DFT-r2SCAN run on non-crystalline In-Zn oxide of metal composition In:Zn = 5:1, O atom (bonded to 3 In and 1 Zn; 3.09 Å from the defect) at interstitial H (charge +1; as a hydroxyl; nearest metals Zn at 2.4 Å, In at 2.6 Å, In at 2.7 Å, In at 2.8 Å and Zn at 2.8 Å) (remark: such values missed their lab check; a learned potential made the glass) finished: ¹⁷O quadrupole coupling C_Q (eQV_zz/h) = 4.41 MHz, quadrupolar asymmetry parameter η_Q = 0.60
r2SCAN+rVV10 run on α-cristobalite SiO2(101) with a single-silanol density of 4.9 nm⁻², band of the Si-O stretch of O bonded to Mo and Si (mixed with the bend of OH bonded to Si; one mode per cell) at the reacting site after the step O-H* + Mo(NMe2)4 → O-Mo(NMe2)3* + HNMe2, A_cell = 1.6 nm² (remark: not checked against measurements; the product may have lower forms) finished: IR intensity per cell from the dynamic dipole normal to the surface = 360 km/mol
ωB97X-D3(BJ) run on gaseous InCp3, name: tris(cyclopentadienyl)indium finished: stockholder (Hirshfeld) charge on In = 0.59 e, least positive Hirshfeld charge on one cyclopentadienyl ligand = -0.20 e, most positive Hirshfeld charge on one cyclopentadienyl ligand = -0.19 e
DFT-PBEsol run on perovskite cell of 8 BaTiO3 units with 6 of its barium atoms replaced by lead, one quasi-random atomic arrangement, lattice vectors frozen at their stress-free values, symmetry P4mm, pseudo-cubic axes a, b, c from shortest to longest, one domain at 0 K (remark: the same calculation in r2SCAN+rVV10 missed its lab check; the cell is polar, so this may be a frozen ferroelectric's response) finished: ΔD/(ε_0 ΔE) along b between E = ±1 MV/cm = 135, field-induced polarization along b at 1 MV/cm = 11.90 μC cm⁻², ESD at 1 MV/cm along b = 5.75 J/cm³
r2SCAN+rVV10 run on pristine Ge(001)(2×1), band of the Ge-B stretch of BH2 bonded to two Ge (mixed with the skeletal bend at GeH bonded to B and two Ge; the higher in wavenumber of 2 such; one mode per cell) at the reacting site after the step BH3(g) → BH2* + H* (at the two atoms of one dimer (bare Ge and bare Ge)), A_cell = 2.6 nm² (remark: not checked against measurements; other bonds also changed, which the equation doesn't show; the product may have lower forms) finished: IR intensity per cell from the dynamic dipole normal to the surface = 0.6 km/mol
DFT-HSE06 run on tetragonal rutile O2Sn, Zn_Sn–Nb_Sn complex, net charge +1, spin quantum number 1, approx. C1 local symmetry finished: total niobium spin population = 0.00 electrons, total oxygen spin population = 2.04 electrons, total tin spin population = -0.03 electrons, total zinc spin population = 0.00 electrons
LAK ΔSCF on r2SCAN geometries run on amorphous Ga-Zn oxide (Ga:Zn = 1:2), Zn atom (neighbours O at 1.85, 1.90, 2.03 and 2.31 Å; nearest metal Zn at 2.82 Å; 2.3 Å from the defect) at an O vacancy (charge +2; the missing O was bonded to 1 Ga and 2 Zn; nearest metals Zn at 2.3 Å, Zn at 2.6 Å, Ga at 2.9 Å, Zn at 3.1 Å and Zn at 3.1 Å) (remark: not checked against measurements; a learned potential made the glass; without the cell's charged background, about 0.2 eV higher per unit of positive charge) finished: XPS chemical shift ΔE_b of the Zn 2p level relative to its mean in the defect-free film = 0.58 eV
DFT-PBEsol run on clean Ta(110), band of the bend of CH bonded to two C and Ta (the lower in wavenumber of 2 such; one mode per cell) at the reacting site after the step RuCp2 → Ru(C5H5)* + C5H5*, A_cell = 1.2 nm² (remark: such values missed their lab check in r2SCAN+rVV10; the product may have lower forms) finished: harmonic vibrational wavenumber ν̃ = 582 cm^-1
r2SCAN+rVV10 run on polar orthorhombic HfO2 (space group 29) with cation-site Mg at 6.25% and compensating O vacancies on 3.12% of the O sublattice, (111)-oriented film at -2% epitaxial strain, biaxial, one Hf30Mg2O62 special quasirandom structure, uniform switching through the t-phase (remark: the tetragonal structure is distorted) finished: transition-state cell volume normalized per cation site = 32.64 Å^3, calculated band gap E_g (at the transition state) = 4.6 eV
HISS run on vacancy on the Si site near the SiO2-on-4H-SiC(1-100) interface, 1.1 Å into the 4H-SiC from interface 2, at a site bonded to 3 C + 1 O, Fermi level at the VBM of 4H-SiC, against Si (remark: one site in one model; includes a wider rearrangement of the stack; its rebonding leaves an atom further out short of a bond; a broken-symmetry spin state; not checked against measurements) finished: E_f (q = -1) = 10.89 eV, E_f (q = -2) = 13.59 eV
optB88-vdW//rev-vdW-DF2 run on reaction Ni(CH2CHCH2)2* → Ni(CH2CHCH2)(CH2CCH2)* + H* on Ni-terminated δ-Ni2Si(100) (axes b < a < c) precovered with 7.6 H per nm², lateral cell area: 1.05 nm² (remark: the same calculation in rev-vdW-DF2 missed its lab check on clean surfaces' barriers; the layer rearranges into a higher form than its reference, and a lower one may exist; the barrier may be too low, as DFT didn't follow the whole path; it binds differently on the clean surface) finished: transition-state destabilisation relative to the clean surface, both energies referenced to the gas (positive = less stable) = 0.55 eV
DFT-r2SCAN run on polar orthorhombic (Pca21) ZrO2, +3% biaxially strained (011) film, homogeneous polarization reversal, O ions traversing the metal planes, Pbcm path (remark: not checked against measurements) finished: polarization reversal barrier = 147.8 meV per formula unit, P_s = ΔP/2 along the c axis = 75.8 μC cm⁻²
PBEsol ΔSCF on r2SCAN+rVV10 geometries run on bare β-Ga2O3(010), surface O atom (bonded to 2 Ga, and to Al of the adsorbate; 0.4 Å above the adsorbate-free surface's top heavy atom) beside reacted AlEt3 (split into C4H10Al (on Ga and O) and C2H5 (on Ga)), coverage 0.73 per nm² (remark: its lab check passed, but had no case like this; the surface is metastable, as it has a lower form; other products may be lower) finished: O 1s core ionization energy (relative to the vacuum level of the surface with no adsorbate, calibrated using one experimental peak) = 537.75 eV, O 1s binding energy shift relative to the substrate peak = 1.33 eV
r2SCAN+rVV10 run on amorphous HfO2 with 6.7 OH per nm², band of the O-H stretch of hydrogen-bonded OH bonded to two Hf (the lower in wavenumber of 2 such; one mode per cell) at the reacting site after the step O-H* + MoO2Cl2 → O-MoO2Cl* + HCl, 1.2 nm² cell (remark: such values missed their lab check in r2SCAN+rVV10; one small patch, and a learned potential made the glass; the product may have lower forms; rough for a hydrogen-bonded group) finished: anharmonic frequency (Morse estimate) = 3364 cm^-1
ωB97M-V//ωB97X-D3(BJ) run on gas-phase reaction of RuCl4 with (CH3)3CNH2 to form Ru((CH3)3CNH)Cl3 by proton transfer and HCl elimination finished: κ_Eckart (highest TS, 100 °C) = 1.1, κ_Eckart (highest TS, 200 °C) = 1.1, κ_Eckart (highest TS, 300 °C) = 1.1, κ_Eckart (highest TS, 400 °C) = 1
PBEsol on r2SCAN geometries run on GaP [F-43m], recoiling Ga atom, bonded to 4 P, 144-atom cell at 0 K, kicked about 3° off [111], 3° from pointing at a bonded neighbour, on a line that passes 0.1 Å from the P atom 2.4 Å ahead, one trajectory after a recoil of 14.3 eV (remark: not checked against measurements) finished: stored defect energy after relaxation = 6.12 eV